DFT results

Calculations on Nb₅Rh (space group P2/m) with DFT (PBEsol) yield a density of electronic states g(E) within roughly 0.4 eV on either side of the Fermi level of 0.837 states/eV per atom, an arithmetic mean of the Voigt and Reuss shear moduli of 65.49 GPa, a VRH Young's modulus of 177.4 GPa, a Hill-averaged Poisson ratio of 0.354, a longitudinal acoustic velocity (polycrystalline average) of 5.562 km s⁻¹ and a transverse elastic wave velocity in the polycrystal of 2.644 km s⁻¹.
Calculations on Pb substituting for Pt in 1T-PtSe2 (space group P-3m1) (1 in 9) with v2-sregTM yield a density of electronic states g(E) within roughly 0.4 eV on either side of the Fermi level of 0.146 states/eV per atom.
Calculations on Au substituting for Pd (site 2 of 4) in Fe2Pd9Bi (space group P4/mmm) (1 in 18) with DFT (PBEsol) yield a density of electronic states g(E) within roughly 0.4 eV on either side of the Fermi level of 0.883 states/eV per atom, a DOS spin polarization near EF of -46.70 %, a total magnetic moment per cell of 17.64 μ_B and a highest spin magnetic moment among all atomic sites of 3.392 μ_B.
Calculations on a neutral Nb-on-Ir antisite in Nb₂IrRh (space group P4/mmm) (32-atom cell) with HSE06 hybrid DFT yield a density of electronic states g(E) within roughly 0.4 eV on either side of the Fermi level of 0.572 states/eV per atom.
Calculations on W substituting for V in VCrB2 (space group Amm2) (1 in 7) with HSE12s yield a density of electronic states g(E) within roughly 0.4 eV on either side of the Fermi level of 0.327 states/eV per atom.
With r2SCAN meta-GGA, we obtain for Ge substituting for Au in A15 Nb₃Au (1 in 8) a density of electronic states g(E) within roughly 0.4 eV on either side of the Fermi level of 1.084 states/eV per atom.
With vdW-DF2, we obtain for Bi substituting for Co in L21 NbCo₂Al (1 in 16) a density of electronic states g(E) within roughly 0.4 eV on either side of the Fermi level of 0.704 states/eV per atom, a DOS spin polarization near EF of -19.30 %, a total magnetic moment per cell of 14.04 μ_B and a highest spin magnetic moment among all atomic sites of 1.010 μ_B.
Calculations on MoPt₉In₂ (space group P4/mmm) with HSE03 yield a density of electronic states g(E) within roughly 0.4 eV on either side of the Fermi level of 0.490 states/eV per atom.
With HSE06 hybrid DFT, we obtain for Ba₉Ga₄ (space group I4/m) a density of electronic states g(E) within roughly 0.4 eV on either side of the Fermi level of 0.992 states/eV per atom.
Calculations on As substituting for P in PdP3 (space group Im-3) (1 in 24) with r²SCAN+D3(BJ)-ATM+SOC yield a density of electronic states g(E) within roughly 0.4 eV on either side of the Fermi level of 0.379 states/eV per atom.
Calculations on a neutral Al-on-Fe antisite in BaFeAl₃ (space group Pm3̄m) (35-atom cell) with r2SCAN meta-GGA yield a density of electronic states g(E) within roughly 0.4 eV on either side of the Fermi level of 0.307 states/eV per atom.
With DFT-LDA, we obtain for In substituting for Ti (3-fold site) in ordered TiMoS₃.₅Te₀.₅ (space group P3m1) (1 in 8) a density of electronic states g(E) within roughly 0.4 eV on either side of the Fermi level of 0.323 states/eV per atom, a DOS spin polarization near EF of 2.40 %, a total magnetic moment per cell of 1.149 μ_B and a highest spin magnetic moment among all atomic sites of 0.322 μ_B.
With HISS, we obtain for a neutral Ti-on-Sr antisite (site 2 of 2) in Sr₃Ta₂TiO₉ (space group P3̄m1) (45-atom cell) a density of electronic states g(E) within roughly 0.4 eV on either side of the Fermi level of 0.177 states/eV per atom.
With DFT (PBEsol), we obtain for Si substituting for As in Sc₂AsO (space group R3̄m) (1 in 7) a density of electronic states g(E) within roughly 0.4 eV on either side of the Fermi level of 0.423 states/eV per atom.
With r²SCAN+D3(BJ), we obtain for a Zr substitutional in rhombohedral antimony (1 in 54) a density of electronic states g(E) within roughly 0.4 eV on either side of the Fermi level of 0.286 states/eV per atom.
With rev-vdW-DF2, we obtain for HfPd₂Ag (space group P4/mmm) a density of electronic states g(E) within roughly 0.4 eV on either side of the Fermi level of 0.362 states/eV per atom.